Compound  System  Functional  Remark  Result
vapor-phase SiCl2 insertion into a bond of VOCl3 producing VO(SiCl3)Cl2  -  ωB97X-D3(BJ)  a species has a lower, rearranged form  entropy of reaction at 298 K and 1 bar -163.0 J/(mol K); zero-point energy correction to the reaction enthalpy 4.9 kJ/mol
glassy SiO2 of low density  reaction Si-O + H2 → Si-H + H-O of one molecule with one Si-O bond, attack on the Si of an SiO4 unit at one 1.63 Å bond chosen for a low saddle point, leaving O shared by 2 Si with a bridging angle of 125°  r2SCAN+rVV10  the glass is a bond-switching model  zero-point energy correction to the pre-reaction complex energy (relative to the free gas and the empty glass) 0.03 eV; ZPE correction to the barrier measured from the separated reactants (free gas and empty glass) 0.12 eV; zero-point contribution to the energy of reaction (referenced to the isolated molecule and pristine glass) 0.26 eV